CaSiP2O8 (#15) | PBEsol | volume: 11.1 Å³ per atom
α-tin monoxide, -2.4% uniaxial strain parallel to [110] | r2SCAN+D3(BJ) | lattice constant a: 3.751 Å | lattice constant c: 4.822 Å | density: 6.597 g/cm³ | mean distance to the nearest neighbour: 2.206 Å | shortest distance from O to its first shell of neighbours: 2.206 Å | longest distance from O to its first shell of neighbours: 2.206 Å; vs measured: unstrained SnO (tP4, P4/nmm): a = 3.81 Å, density = 6.45 g/cm³
SiBr3At (#31) | DD-r2SCANH | theoretical band gap: 5.62 eV
AlGa2 (#139), in the InGa2 lattice | LDA (remark: doubtful) | mean Fermi velocity: 10.34 10⁵ m/s
C6H7NO3 (P21/m), at 3 GPa | rVV10 | lowest optical phonon at the zone centre (negative if imaginary): 50.74 cm⁻¹
AlBiSe (Pnma) | PBEsol | onset of strong absorption (10 per μm): 1.479 eV | reflectance at 589 nm: 45.25 % | refractive index at 193 nm: 1.248 | extinction coefficient at 193 nm: 2.115
Ba3SnS4 (#25) | r²SCAN | lattice constant a: 4.439 Å | lattice constant b: 12.38 Å | lattice constant c: 4.563 Å | density: 4.362 g/cm³ | mean distance to the nearest neighbour: 2.990 Å
TiPdCuIn (#216) | HSE06 | theoretical band gap: 0.00 eV
In4AlP3As2 (#44) | PET-OMAD-S (machine-learned potential) (remark: without LO-TO splitting) | highest zone-center phonon: 401 cm⁻¹
dreyerite (BVO), -1.2% equibiaxial strain in (001) | r²SCAN | theoretical smallest direct gap: 2.729 eV
4H-silicon carbide, sheared by +1.2% between the [1-100] and [0001] axes | PBEsol | theoretical band gap: 2.08 eV; vs measured: unstrained SiC (4H, P63mc): band gap = 3.3 eV
Cd3Zn5S4Se4 (#156) | DD-PBE0 | theoretical smallest direct gap: 1.860 eV
Ni5CdP (P4/mmm) | r²SCAN | elastic constant C33: 258.6 GPa | elastic constant C44: 72.79 GPa | Poisson's ratio (Hill average): 0.332 | longitudinal speed of sound in a polycrystal: 5.655 km/s | transverse speed of sound in a polycrystal: 2.836 km/s | elastic Debye temperature: 412.5 K
In4Al3P4Sb3 (#160) | r²SCAN | volume: 27.2 Å³ per atom
Sn3Si2 (#166), -2% equibiaxial strain in (0001) | MACE-MPA-0 (machine-learned potential) | energy relative to the unstrained cell: 7.248 meV/atom | mean in-plane stress, positive in tension: -2.074 GPa
Ti2Ge (#140) | HSE06 | volume: 16.0 Å³ per atom
AgIn2H7 (R-3m) | SevenNet-0 (machine-learned potential) | volume: 10.3 Å³ per atom
Zn4HgSeTe4 (P1), +0.8% biaxial strain in the (001) plane | Stillinger-Weber (force field) | volume: 28.4 Å³ per atom
MnPtO4 (#12) | SevenNet-l3i5+D3(BJ) (machine-learned potential) | bulk modulus: 62 GPa
BaLaTi2N5 (#123) | SevenNet-l3i5 (machine-learned potential) | bulk modulus: 152 GPa
MoTlOF2 (#123), Pmmm ordered phase | PBEsol | volume: 14.2 Å³ per atom
NiAg (#51) | HSE06 | theoretical band gap: 0.00 eV
KNaSrCaI6 (#146), +1% uniaxial strain parallel to [11-20] | AM05 | theoretical band gap: 4.36 eV
Ru3Pt (#44), in the Ru3Ni lattice | r²SCAN | bulk modulus: 470 GPa